Calculated properties

| compound | system | functional | remark | share of the valence band maximum on layer 6 from the bottom [%] | conduction band minimum relative to the vacuum above (at K) [eV] | share of the conduction band minimum on layer 1 from the bottom [%] | share of the conduction band minimum on layer 2 from the bottom [%] | share of the conduction band minimum on layer 3 from the bottom [%] | share of the conduction band minimum on layer 4 from the bottom [%] |
|---|---|---|---|---|---|---|---|---|---|
| MoS2 (N = 6) in the AbA–CaC–BcB–CaC–AbA–BcB stacking order | stacking notation starts at the bottom, capitals mark anions | r2SCAN+rVV10 | not checked against measurements | 13 | -4.555 | 0.00 | 0.00 | 100 | 0.00 |